Simulation summary

1. NH2 elimination from gaseous AlH(NH2)⁺ yielding AlH⁺: ωB97M-V//ωB97X-D3(BJ) (remark: not checked against measurements) ΔE of dissociation at 0 K 4.42 eV
2. reaction RuO(EtCp)* → Ru(EtCp)* + O* on Ru(10-11): harmonic transition-state theory on optB88-vdW//rev-vdW-DF2 (remark: the same calculation in rev-vdW-DF2 missed its lab check on barriers) log10 k_fwd (s⁻¹) at 200 °C 11.1, log10 k_fwd (s⁻¹) at 300 °C 11.4, log10 k_fwd (s⁻¹) at 400 °C 11.6, log10 of the backward rate constant in site⁻¹ s⁻¹ at 300 °C and unit coverages 6.6
3. Cu2O(100) with 5.6 bridging OH per 100 Å² (model for the native oxide on copper), reaction [C2H5O]* + MoCl5 → Cl* + [C2H5O]MoCl4 at a full inhibitor layer of ethanol (bound by EtOH + OH* → C2H5O* + H2O; 5.6 per nm²), slab cell with a surface area of 1.43 nm²: r²SCAN+rVV10 (remark: not checked against measurements; other bonds change too) ΔE_rxn (separated reactants → adsorbed products) -1.45 eV, reaction energy from the separated reactants to the separated products -0.92 eV
4. β-Si3N4(0001) with 6.0 NH2 and 6.0 NH per nm², band of the rock of NH2 bonded to two Si (one mode per cell) at the reacting site before the step N-MoF5* + N2H4 → N-MoF4(NHNH2)* + HF (earlier: MoF6 binds at N-H and loses F as HF; one surface proton had also moved), 1.5 nm² cell: DFT (PBEsol) (remark: such values missed their lab check in r2SCAN+rVV10; less sure, as it couples to atoms that were held) vibrational frequency in the harmonic approximation 819 1/cm